DFT results

crystal & system & method & remark & energy required for desorption of the etch product [eV] \\
\hline
chlorinated monoclinic HfO$_{2}$($\bar{1}$11) surface at a Cl coverage of 9.2 nm⁻² & reaction Hf(CF3COO)* + 3 Cl* → Hf vacancy + HfCl3(CF3COO)(g) at a top Hf atom (originally bonded to 4 O and 3 Cl), surface area of 1.31 nm² per cell & ωB97M-V//r2SCAN+rVV10 & not checked against measurements; includes the strain of a crowded layer; may include a rearrangement of the surface & 2.67 \\